First-principles data

Formula; Case; Functional; Remark; Result
the gas-phase oxidative addition Rh(MeCp) + NH3 → RhH(MeCp)(NH2); -; ωB97X-D3(BJ); -; Hirshfeld charge on the Rh in the product 0.29 e
gallium zinc oxide (amorphous, 1 Ga per 5 Zn); "Ga atom (bonded to 4 O; 3.69 Å from the defect) at an O vacancy holding two H (charge 0; as two H on metals; the missing O was bonded to 2 Ga and 1 Zn; nearest metals Ga at 1.7 Å, Zn at 1.9 Å, Ga at 2.9 Å, Zn at 3.4 Å and Zn at 3.6 Å)"; r2SCAN; "such values missed their lab check; a learned potential made the glass; includes a lasting rearrangement of the glass"; "quadrupole coupling C_Q of ⁷¹Ga 20.7 MHz; field-gradient asymmetry η 0.61"
methylated amorphous SiO2 (a model of SiOCH), with 2.8 Si-CH3 and 1.4 OH per nm²; reaction O-H* + BCl3 → O-BCl2* + HCl, 1.45 nm² cell; ωB97M-V//r2SCAN+rVV10; "not checked against measurements; one patch of a glass that a learned potential made; the slab may have a lower form"; "reaction energy (from the separated reactants to the adsorbed products) -0.85 eV; reaction energy (from the separated reactants to the separated products) -0.74 eV; desorption energy of the gaseous product 0.11 eV"
interstitial H atom near the interface of a Si3N4 layer on Si(001); 0.2 Å into the Si from interface 2, bonded to 1 N at charge +1, bonded to 1 Si at charge -1; HSE06; one site in one model; "net spin moment (charge state -1) 0.00 μB; length of the H atom's shortest bond, to Si (charge state -1) 1.46 Å; intrinsic atomic orbital (IAO) charge of the H atom (charge state -1) -0.15 e"